Calculated properties

Crystal & Symmetry & Case & Method & Remark & Result \\
\hline
β-Si3N4(0001) with 6.0 NH2 and 6.0 NH per nm² & - & C atom (in C13H17HfO; bonded to 3 H and O) of the adsorbed product of the step N-H* + Hf(MeCp)2Me(OMe) → N-Hf(MeCp)2(OMe)* + CH4, coverage 0.67 per nm² & r2SCAN on r2SCAN+rVV10 geometries & the product may have lower forms & initial-state Bader charge of C (no core hole) 0.56 e; QTAIM charge of C in the presence of the core hole, including the hole's charge -0.55 e; core-hole-induced increase in the adsorbate's Bader electron count (overestimates CT) 0.10 \\
(110)-oriented silicon in which every top surface atom carries one H atom & - & etch step Cl2(g) → Cl (on a further H) + Cl (on the site's own Si and its neighbour Si), with the surface's Si-Si (the named bond) and Si-H parted, which frees HCl (the first reaction of Cl2 near the Si-Si chain bond of (*Si)(*SiH)SiCl2; once the site has reacted with 1 HCl), 1.25 nm² slab model & r2SCAN+rVV10 & its k-points omit Γ, so the gap may be too wide & calculated energy gap Eg of the thin slab with its surface states prior to the reaction 2.03 eV; calculated thin-slab band gap including surface states at the transition state 1.15 eV; calculated E_gap (thin slab, incl. surface states, products adsorbed) 1.58 eV \\
uncharged aqueous species [Cu(OH)(H2O)] & - & linear singlet complex & B3LYP-D4/C-PCM with 12 explicit outer waters & - & average Cu–OH bond length 1.857 Å; average Cu–O distance to the coordinated water molecules 1.907 Å; avg. no. of H-bonds donated to outer H₂O 2.5; ⟨nHB⟩ accepted from outer-shell waters 2 \\
AlMe2(OiPr) adsorbed on bare rutile TiO2(110) & - & coverage 0.87 per nm², reacted: split into AlC4H10O (on O and Ti) and CH3 (on Ti), 1 Al-C bond opened & RPBE-D3//r2SCAN+rVV10 & not checked against measurements; depends on the slab's thickness; counts from the monomer, though the vapour can be largely dimers; other products may be lower & E_ads for reactive adsorption from the gas phase (negative if exothermic) -2.57 eV \\
solid Sn(C7H15N2O)2 (C7H15N2O has SMILES CN(C)C([O-])=NC(C)(C)C) & - & molecular crystal in the P-1 structure, primitive cell of 2 formula units & rev-vdW-DF2 & - & Sn-O bond length (avg.) 2.228 Å; Sn-N bond length (avg.) 2.357 Å; minimum intermolecular C–H distance 2.72 Å; shortest nonbonded H...H distance between molecules 2.17 Å; minimum intermolecular O–H distance 2.51 Å; minimum intermolecular Sn–C distance 4.30 Å \\
clean TiN(100) & - & reaction Ru(tmm)(CO)3 → Ru(tmm)(CO)2* + CO* (Ru(tmm)(CO)3 = tricarbonyl(trimethylenemethane)ruthenium) at a full inhibitor layer of butyltrihydroxysilane (bound by Si(nBu)(OH)3 → SiC4H11O3* + ½ H2; 5.6 per nm²), less one molecule per cell,, surface cell area 1.78 nm², p = 10 Pa & transition-state theory on rev-vdW-DF2//r2SCAN+rVV10 & not checked against measurements; from a constrained structure, not a true saddle; the final products' energy is unknown; with estimated vibrations & log10 of the site-normalized net reaction rate in s⁻¹ at 150 °C, with competing channels neglected -83.5; log10 of the site-normalized net reaction rate in s⁻¹ at 250 °C, with competing channels neglected -68.0; log10 of the site-normalized net reaction rate in s⁻¹ at 350 °C, with competing channels neglected -57.4 \\
decomposition of adsorbed AlH2(CH3) to adsorbed AlH2 and adsorbed CH3 on Al/Sc-terminated Al3Sc(111) & - & - & harmonic transition-state theory on r2SCAN+rVV10//rev-vdW-DF2 & the same calculation in rev-vdW-DF2 missed its lab check on barriers & log₁₀ of the forward rate constant kf (s⁻¹) at 200 °C 2.5; log₁₀ of the forward rate constant kf (s⁻¹) at 300 °C 4.2; log₁₀ of the forward rate constant kf (s⁻¹) at 400 °C 5.4; log10 of the reverse rate coefficient in s⁻¹ per surface site at 300 °C, for unit coverages of the reacting species 7.1; log10 of the reaction probability per gas-surface collision at 300 °C 0.0 \\
H atom transfer from adsorbed C2H4 to the Si-terminated NiSi2(111) surface, leaving CH2CH* & - & - & harmonic transition-state theory on optB88-vdW//rev-vdW-DF2 & the same calculation in rev-vdW-DF2 missed its lab check on barriers & log₁₀ of the forward rate constant kf (s⁻¹) at 200 °C -1.1; log₁₀ of the forward rate constant kf (s⁻¹) at 300 °C 1.3; log₁₀ of the forward rate constant kf (s⁻¹) at 400 °C 3.0; log10 of the reverse rate coefficient in s⁻¹ per surface site at 300 °C, for unit coverages of the reacting species 2.8; log10 of the reaction probability per gas-surface collision at 300 °C -6.0 \\
InGaZnO4 in the amorphous state & - & Zn atom (neighbours O at 1.90, 1.94, 2.10 and 2.17 Å; nearest metal Zn at 2.65 Å; 2.21 Å from the defect) at an O vacancy (charge +1; the missing O was bonded to 1 In, 1 Ga and 2 Zn; nearest metals Ga at 1.9 Å, Zn at 2.2 Å, Zn at 2.3 Å, In at 2.5 Å and Zn at 3.3 Å) & HSE06 on r2SCAN geometries & a learned potential made the glass; it may ionize in a larger cell; this form is never the stable one in HSE06 & s-projected atomic spin population (PAW sphere) 0.005 electrons; p-orbital spin population in the atom's PAW sphere 0.005 electrons; d-orbital spin population in the atom's PAW sphere 0.008 electrons \\
YIr2Si2 & P4/nmm, #129 & r2SCAN-relaxed structure & r2SCAN + Boltzmann transport with a constant mean free path & not checked against measurements & orbital contribution to the transverse MR ratio (3-axis avg., B·λ = 100 T·nm) 1.5 %; orbital contribution to the transverse MR ratio (3-axis avg., B·λ = 1000 T·nm) 47 %; longitudinal orbital MR (three-axis average, field × mean free path = 100 T nm) 0.47 %; longitudinal orbital MR (three-axis average, field × mean free path = 1000 T nm) 8.3 % \\
a single C adatom on bare AlN(10-10) & - & - & transition-state theory on PBEsol with r2SCAN+rVV10's prefactor & the same calculation in r2SCAN+rVV10 missed its lab check on barriers & surface-diffusion hop rate per path, lowest-barrier direction, 25 °C 6.6e-20 s⁻¹; surface-diffusion hop rate per path, lowest-barrier direction, 100 °C 2e-13 s⁻¹; surface-diffusion hop rate per path, lowest-barrier direction, 250 °C 5e-06 s⁻¹; surface-diffusion hop rate per path, lowest-barrier direction, 400 °C 0.066 s⁻¹ \\
gaseous ZnMe(NEtMe) & - & name: (ethylmethylamido)(methyl)zinc & ωB97X-D3(BJ) & - & centre-to-ligand Zn–C distance 1.931 Å; interatomic distance d(Zn-N) 1.820 Å; carbon–zinc–nitrogen angle 179 ° \\